Computed values

According to HSE06+SOC, holes in Sc2Te3 (space group P21/m) has a Seebeck coefficient S at T = 900 K and doping concentration 1e+18 cm⁻³ of 143 μV/K, a Seebeck coefficient S at T = 900 K and doping concentration 1e+19 cm⁻³ of 306 μV/K and a Seebeck coefficient S at T = 900 K and doping concentration 1e+20 cm⁻³ of 176 μV/K.
At the HSE06+SOC level, holes in thortveitite-type In2Ge2O7 (space group C2/m) shows a Seebeck coefficient S at T = 900 K and doping concentration 1e+18 cm⁻³ of 855 μV/K, a Seebeck coefficient S at T = 900 K and doping concentration 1e+19 cm⁻³ of 657 μV/K, a Seebeck coefficient S at T = 900 K and doping concentration 1e+20 cm⁻³ of 458 μV/K and a Seebeck coefficient S at T = 900 K and doping concentration 1e+21 cm⁻³ of 263 μV/K.
At the HSE06+SOC level, electron carriers in ZnBeGe2N4 (space group I-4) shows a Seebeck coefficient S at T = 900 K and doping concentration 1e+18 cm⁻³ of -473 μV/K, a Seebeck coefficient S at T = 900 K and doping concentration 1e+19 cm⁻³ of -278 μV/K and a Seebeck coefficient S at T = 900 K and doping concentration 1e+20 cm⁻³ of -112 μV/K.
At the r2SCAN+SOC level, electron carriers in RbLiZn2O3 (space group P42/mnm) shows a Seebeck coefficient S at T = 900 K and doping concentration 1e+18 cm⁻³ of -501 μV/K, a Seebeck coefficient S at T = 900 K and doping concentration 1e+19 cm⁻³ of -305 μV/K and a Seebeck coefficient S at T = 900 K and doping concentration 1e+20 cm⁻³ of -132 μV/K.
According to HSE06+SOC, positive charge carriers (holes) in β-RhBi2 has a Seebeck coefficient S at T = 900 K and doping concentration 1e+18 cm⁻³ of 7 μV/K, a Seebeck coefficient S at T = 900 K and doping concentration 1e+19 cm⁻³ of 8 μV/K, a Seebeck coefficient S at T = 900 K and doping concentration 1e+20 cm⁻³ of 12 μV/K and a Seebeck coefficient S at T = 900 K and doping concentration 1e+21 cm⁻³ of 40 μV/K.
According to HSE06+SOC, positive charge carriers (holes) in Lu(SeO3)F (space group P21/m) has a Seebeck coefficient S at T = 900 K and doping concentration 1e+18 cm⁻³ of 791 μV/K, a Seebeck coefficient S at T = 900 K and doping concentration 1e+19 cm⁻³ of 592 μV/K, a Seebeck coefficient S at T = 900 K and doping concentration 1e+20 cm⁻³ of 394 μV/K and a Seebeck coefficient S at T = 900 K and doping concentration 1e+21 cm⁻³ of 197 μV/K.
According to HSE06+SOC, positive charge carriers (holes) in half-Heusler TaRhSn has a Seebeck coefficient S at T = 900 K and doping concentration 1e+18 cm⁻³ of 844 μV/K, a Seebeck coefficient S at T = 900 K and doping concentration 1e+19 cm⁻³ of 650 μV/K, a Seebeck coefficient S at T = 900 K and doping concentration 1e+20 cm⁻³ of 453 μV/K and a Seebeck coefficient S at T = 900 K and doping concentration 1e+21 cm⁻³ of 267 μV/K.
At the r2SCAN+SOC level, electron carriers in cadmium monoxide (space group P3m1) (remark: The undoped crystal's own electrons and holes change the coefficient by 10 μV/K or more up to 10¹⁸ per cm³ at 300 K, up to 10¹⁸ at 600 K and up to 10¹⁹ at 900 K, and the second set's often at heavier doping and lower temperature too. Those values hang on the gap, and on giving electrons and holes the same relaxation time. r2SCAN usually makes a gap too narrow. HSE06 gives these bands a gap of 1.04 eV) shows a Seebeck coefficient S at T = 900 K and doping concentration 1e+18 cm⁻³ of -100 μV/K, a Seebeck coefficient S at T = 900 K and doping concentration 1e+19 cm⁻³ of -104 μV/K and a Seebeck coefficient S at T = 900 K and doping concentration 1e+20 cm⁻³ of -65 μV/K.
According to HSE06+SOC, electron carriers in dimagnesium titanate (space group P4122) has a Seebeck coefficient S at T = 900 K and doping concentration 1e+18 cm⁻³ of -826 μV/K, a Seebeck coefficient S at T = 900 K and doping concentration 1e+19 cm⁻³ of -627 μV/K, a Seebeck coefficient S at T = 900 K and doping concentration 1e+20 cm⁻³ of -429 μV/K and a Seebeck coefficient S at T = 900 K and doping concentration 1e+21 cm⁻³ of -235 μV/K.
At the r2SCAN+SOC level, electrons in KMgH9C2O10 (space group P-1) shows a Seebeck coefficient S at T = 900 K and doping concentration 1e+18 cm⁻³ of -569 μV/K, a Seebeck coefficient S at T = 900 K and doping concentration 1e+19 cm⁻³ of -372 μV/K, a Seebeck coefficient S at T = 900 K and doping concentration 1e+20 cm⁻³ of -185 μV/K and a Seebeck coefficient S at T = 900 K and doping concentration 1e+21 cm⁻³ of -49 μV/K.
According to HSE06+SOC, electron carriers in InSe3 (space group P1) has a Seebeck coefficient S at T = 900 K and doping concentration 1e+18 cm⁻³ of -571 μV/K, a Seebeck coefficient S at T = 900 K and doping concentration 1e+19 cm⁻³ of -375 μV/K, a Seebeck coefficient S at T = 900 K and doping concentration 1e+20 cm⁻³ of -194 μV/K and a Seebeck coefficient S at T = 900 K and doping concentration 1e+21 cm⁻³ of -59 μV/K.
At the r2SCAN+SOC level, positive charge carriers (holes) in Rb3Sc(OH)6 (space group R-3c) (remark: The holes are so heavy that they may hop rather than move in bands, which the calculation assumes) shows a Seebeck coefficient S at T = 900 K and doping concentration 1e+18 cm⁻³ of 880 μV/K, a Seebeck coefficient S at T = 900 K and doping concentration 1e+19 cm⁻³ of 682 μV/K, a Seebeck coefficient S at T = 900 K and doping concentration 1e+20 cm⁻³ of 483 μV/K and a Seebeck coefficient S at T = 900 K and doping concentration 1e+21 cm⁻³ of 285 μV/K.
At the HSE06+SOC level, electron carriers in BaSn3O4 (space group P-62c) shows a Seebeck coefficient S at T = 900 K and doping concentration 1e+18 cm⁻³ of -679 μV/K, a Seebeck coefficient S at T = 900 K and doping concentration 1e+19 cm⁻³ of -482 μV/K, a Seebeck coefficient S at T = 900 K and doping concentration 1e+20 cm⁻³ of -296 μV/K and a Seebeck coefficient S at T = 900 K and doping concentration 1e+21 cm⁻³ of -138 μV/K.
According to HSE06+SOC, positive charge carriers (holes) in Bi4O4Se3 (space group Amm2) has a Seebeck coefficient S at T = 900 K and doping concentration 1e+18 cm⁻³ of 273 μV/K, a Seebeck coefficient S at T = 900 K and doping concentration 1e+19 cm⁻³ of 395 μV/K, a Seebeck coefficient S at T = 900 K and doping concentration 1e+20 cm⁻³ of 213 μV/K and a Seebeck coefficient S at T = 900 K and doping concentration 1e+21 cm⁻³ of 49 μV/K.
At the HSE06+SOC level, electrons in Zn3In2Te6 (space group R3) shows a Seebeck coefficient S at T = 900 K and doping concentration 1e+18 cm⁻³ of -484 μV/K, a Seebeck coefficient S at T = 900 K and doping concentration 1e+19 cm⁻³ of -303 μV/K, a Seebeck coefficient S at T = 900 K and doping concentration 1e+20 cm⁻³ of -194 μV/K and a Seebeck coefficient S at T = 900 K and doping concentration 1e+21 cm⁻³ of -103 μV/K.
According to HSE06+SOC, positive charge carriers (holes) in ordered ZnTe0.125Se0.875 (space group F-43m) has a Seebeck coefficient S at T = 900 K and doping concentration 1e+18 cm⁻³ of 642 μV/K, a Seebeck coefficient S at T = 900 K and doping concentration 1e+19 cm⁻³ of 445 μV/K, a Seebeck coefficient S at T = 900 K and doping concentration 1e+20 cm⁻³ of 253 μV/K and a Seebeck coefficient S at T = 900 K and doping concentration 1e+21 cm⁻³ of 96 μV/K.
At the r2SCAN+SOC level, electron carriers in Ba2Ca2Bi2Se (space group I4/mmm) (remark: The undoped crystal's own electrons and holes change the coefficient by 10 μV/K or more up to 10¹⁸ per cm³ at 600 K and up to 10¹⁹ at 900 K, and the second set's often at heavier doping and lower temperature too. Those values hang on the gap, and on giving electrons and holes the same relaxation time. r2SCAN usually makes a gap too narrow. HSE06 gives these bands a gap of 0.45 eV) shows a Seebeck coefficient S at T = 900 K and doping concentration 1e+18 cm⁻³ of -14 μV/K, a Seebeck coefficient S at T = 900 K and doping concentration 1e+19 cm⁻³ of -175 μV/K, a Seebeck coefficient S at T = 900 K and doping concentration 1e+20 cm⁻³ of -151 μV/K and a Seebeck coefficient S at T = 900 K and doping concentration 1e+21 cm⁻³ of -80 μV/K.
According to HSE06+SOC, electron carriers in CuGaSnSe4 (space group I-4) has a Seebeck coefficient S at T = 900 K and doping concentration 1e+18 cm⁻³ of -469 μV/K, a Seebeck coefficient S at T = 900 K and doping concentration 1e+19 cm⁻³ of -284 μV/K and a Seebeck coefficient S at T = 900 K and doping concentration 1e+20 cm⁻³ of -166 μV/K.
At the r2SCAN+SOC level, electrons in Ta2Rh2GaSb (space group I-42d) (remark: The undoped crystal's own electrons and holes change the coefficient by 10 μV/K or more up to 10¹⁸ per cm³ at 900 K, and the second set's often at heavier doping and lower temperature too. Those values hang on the gap, and on giving electrons and holes the same relaxation time. HSE06 gives these bands a gap of 1.27 eV) shows a Seebeck coefficient S at T = 900 K and doping concentration 1e+18 cm⁻³ of -502 μV/K, a Seebeck coefficient S at T = 900 K and doping concentration 1e+19 cm⁻³ of -411 μV/K, a Seebeck coefficient S at T = 900 K and doping concentration 1e+20 cm⁻³ of -224 μV/K and a Seebeck coefficient S at T = 900 K and doping concentration 1e+21 cm⁻³ of -75 μV/K.
At the r2SCAN+SOC level, positive charge carriers (holes) in RbLi2(NH2)3 (space group Cmcm) shows a Seebeck coefficient S at T = 900 K and doping concentration 1e+18 cm⁻³ of 758 μV/K, a Seebeck coefficient S at T = 900 K and doping concentration 1e+19 cm⁻³ of 559 μV/K, a Seebeck coefficient S at T = 900 K and doping concentration 1e+20 cm⁻³ of 361 μV/K and a Seebeck coefficient S at T = 900 K and doping concentration 1e+21 cm⁻³ of 164 μV/K.
According to HSE06+SOC, positive charge carriers (holes) in Ag2HgSnS4 (space group I-42m) has a Seebeck coefficient S at T = 900 K and doping concentration 1e+18 cm⁻³ of 656 μV/K, a Seebeck coefficient S at T = 900 K and doping concentration 1e+19 cm⁻³ of 532 μV/K, a Seebeck coefficient S at T = 900 K and doping concentration 1e+20 cm⁻³ of 338 μV/K and a Seebeck coefficient S at T = 900 K and doping concentration 1e+21 cm⁻³ of 165 μV/K.
At the r2SCAN+SOC level, electron carriers in yttrium indate (space group P63cm) shows a Seebeck coefficient S at T = 900 K and doping concentration 1e+18 cm⁻³ of -523 μV/K, a Seebeck coefficient S at T = 900 K and doping concentration 1e+19 cm⁻³ of -327 μV/K and a Seebeck coefficient S at T = 900 K and doping concentration 1e+20 cm⁻³ of -148 μV/K.
According to r2SCAN+SOC, electron carriers in CaGa2As2O7 (space group R32) has a Seebeck coefficient S at T = 900 K and doping concentration 1e+18 cm⁻³ of -743 μV/K, a Seebeck coefficient S at T = 900 K and doping concentration 1e+19 cm⁻³ of -544 μV/K, a Seebeck coefficient S at T = 900 K and doping concentration 1e+20 cm⁻³ of -346 μV/K and a Seebeck coefficient S at T = 900 K and doping concentration 1e+21 cm⁻³ of -145 μV/K.
At the HSE06+SOC level, positive charge carriers (holes) in BaZn2Si2O7 (space group Cmcm) shows a Seebeck coefficient S at T = 900 K and doping concentration 1e+18 cm⁻³ of 760 μV/K, a Seebeck coefficient S at T = 900 K and doping concentration 1e+19 cm⁻³ of 561 μV/K, a Seebeck coefficient S at T = 900 K and doping concentration 1e+20 cm⁻³ of 364 μV/K and a Seebeck coefficient S at T = 900 K and doping concentration 1e+21 cm⁻³ of 170 μV/K.